First-principles data

the reaction Mo((CH3)3CN)2(N(CH3)2)2* → Mo((CH3)3CN)(N(CH3)2)2* + (CH3)3CN* on Mo(110) precovered with 5.7 CH3 per nm², 1.75 nm² cell
functional: harmonic transition-state theory on RPBE//rev-vdW-DF2
remark: getting through the layer probably has a higher barrier; may be too fast, as any rise to the separated fragments isn't counted
log10 of the reactive sticking coefficient at 300 °C, neglecting site blocking by the layer: -57.7

RhCl(PF3)2(ads) → RhCl(PF3)(ads) + PF3(ads) on Al-covered Rh(111), initial Al coverage 11.4 atoms nm⁻², periodic surface cell of 1.57 square nanometres
functional: harmonic transition-state theory on rev-vdW-DF2
remark: this method missed its lab check on clean surfaces' barriers; the surface itself rearranges; counts from the reactant's rearranged layer; the top may be too high, as its layer is in a higher form than the reactant's; the search may have missed a lower arrangement of the layer; may be too fast, as any rise to the separated fragments isn't counted
common logarithm of the reaction probability per molecule striking the surface from the gas at 300 °C: 0.0